DFT results

Q: What does DFT-HSE06 give for N on O's site next to a vacancy of Al in theta-Al2O3 in C2/m (charge +1, spin 1/2, on the Al site with 4 O at a mean 1.77 Å and the O site with 3 Al at a mean 1.83 Å, about C1 symmetry, nucleus: O with 3 Al at 1.74 to 1.90 Å, 2.63 Å from the atom with the most spin)?
A: The isotropic ¹⁷O hyperfine constant A_iso is -8.24 MHz, the A_dip(¹⁷O) (A∥ = A_iso + 2A_dip) is -3.14 MHz, the quadrupolar coupling constant χ of oxygen-17 is 3.15 MHz, the electric field gradient asymmetry parameter is 0.44, the spin-up minus spin-down electron count in the atom's Voronoi cell is 0.016 electrons and the net s-electron spin within the atom's projector augmented-wave sphere is 0.001 electrons.

Q: What does DFT-HSE06 give for a ruthenium-on-zirconium substitution in monoclinic zirconia in P21/c, #14 (charge +2, spin 1, about C1 symmetry, nucleus: O with 1 Ru at 2.03 Å and 3 Zr at 2.23 to 2.40 Å, 2.03 Å from the atom with the most spin) (remark: the ground state is unsure)?
A: The isotropic ¹⁷O hyperfine constant A_iso is -5.34 MHz, the A_dip(¹⁷O) (A∥ = A_iso + 2A_dip) is 5.32 MHz, the quadrupolar coupling constant χ of oxygen-17 is -6.09 MHz, the electric field gradient asymmetry parameter is 0.34, the spin-up minus spin-down electron count in the atom's Voronoi cell is 0.079 electrons and the net s-electron spin within the atom's projector augmented-wave sphere is 0.002 electrons.

Task: estimate the DFT-HSE06 result for the sulfur–zirconium complex (S_O–Zr_Hf) in monoclinic hafnium oxide (charge -1, spin 1/2, on the O site with 3 Hf at a mean 2.08 Å, about C1 symmetry, nucleus: O with 3 Hf at 2.13 to 2.25 Å and 1 Zr at 2.18 Å, 2.18 Å from the atom with the most spin).
Answer: isotropic ¹⁷O hyperfine constant A_iso 1.18 MHz, A_dip(¹⁷O) (A∥ = A_iso + 2A_dip) -6.20 MHz, quadrupolar coupling constant χ of oxygen-17 -0.50 MHz, electric field gradient asymmetry parameter 0.25, spin-up minus spin-down electron count in the atom's Voronoi cell 0.069 electrons and l = 1 component of the spin population in the atom's PAW sphere 0.014 electrons